* thorium diarsenide (ThAs₂) in Pnma, #62: r2SCAN ε″ (interband, 0.5 eV) 9.2, ε″ (interband, 0.75 eV) 10, ε″ (interband, 1 eV) 13, ε″ (interband, 1.25 eV) 16, ε″ (interband, 1.5 eV) 18, ε″ (interband, 2 eV) 20
* Ho-Al compound HoAl₃ in Pm3̄m, #221: r2SCAN ε″ (interband, 0.5 eV) 3.8, ε″ (interband, 0.75 eV) 6.6, ε″ (interband, 1 eV) 12, ε″ (interband, 1.25 eV) 15, ε″ (interband, 1.5 eV) 16, ε″ (interband, 2 eV) 34
* zinc scandium telluride (ZnScTe) in R3̄m, #166: r²SCAN+rVV10 ε″ (interband, 3 eV) 15, ε″ (interband, 5 eV) 7.5
* iron nickel rhodium nitride (FeNi₂RhN) in P4/mmm, #123: r2SCAN ε″ (interband, 0.5 eV) 55, ε″ (interband, 0.75 eV) 37, ε″ (interband, 1 eV) 33, ε″ (interband, 1.25 eV) 30, ε″ (interband, 1.5 eV) 22, ε″ (interband, 2 eV) 17